Within PBE, ordered Hf0.25Ti0.75N (P4/mmm) (biaxial ε∥ = +1%, (001) plane) is found to have an out-of-plane strain normal to (001) of -0.400 %. matlockite (PbFCl) (biaxial ε∥ = +1.5%, (001) plane) was studied in PBE, where its out-of-plane strain normal to (001) equals -2.055 %. Cu3NbTi (I4mm) (biaxial ε∥ = +0.5%, (001) plane) was studied in PBEsol, where its out-of-plane strain normal to (001) equals -0.681 %. Within PBE, tetragonal AlNaH4 (biaxial ε∥ = -3%, (001) plane) is found to have an out-of-plane strain normal to (001) of 2.144 %. Ti5PbBa4O15 (P4/mmm) (biaxial ε∥ = +0.75%, (001) plane) was studied in PBE, where its out-of-plane strain normal to (001) equals -0.546 %. Within LDA, ordered GaP0.4As0.6 (I-4m2) (biaxial ε∥ = -0.8%, (001) plane) is found to have an out-of-plane strain normal to (001) of 0.727 %. Within PBE, HfZrN2 (P4/nmm) (-2% biaxial strain in the (001) plane) is found to have an out-of-plane strain normal to (001) of 0.812 %. YBiSbO4Br (I4/mmm) (-0.75% biaxial strain in the (001) plane) was studied in PBEsol, where its out-of-plane strain normal to (001) equals 0.668 %.